Task: estimate the r²SCAN+rVV10 result for Ni2Se3 (space group P-31c).
Answer: net magnetic moment μ 0.06 μB per atom

Q: What does r2SCAN give for V₅Al₂C₃ (space group R3̄m)?
A: The net magnetic moment μ is 0.00 μB per atom.

Q: What does r2SCAN give for Fe₂ZrGa (space group Fm3̄m) (remark: the magnetic order is undecided)?
A: The net magnetic moment μ is 1.18 μB per atom.

Q: What does r2SCAN give for Fe2Co2GaBi (space group P-6)?
A: The net magnetic moment μ is 1.43 μB per atom.

Q: What does r2SCAN give for KIr3O6 (space group Cmcm)?
A: The net magnetic moment μ is 0.00 μB per atom.

Q: What does r2SCAN give for Nb₄C₃ (space group Pm3̄m)?
A: The net magnetic moment μ is 0.00 μB per atom.

Task: estimate the r2SCAN result for ScZr₂V₃N₃ (space group Pmm2).
Answer: net magnetic moment μ 0.01 μB per atom

Task: estimate the PBEsol result for WAs₂ (space group C2/m).
Answer: net magnetic moment μ 0.00 μB per atom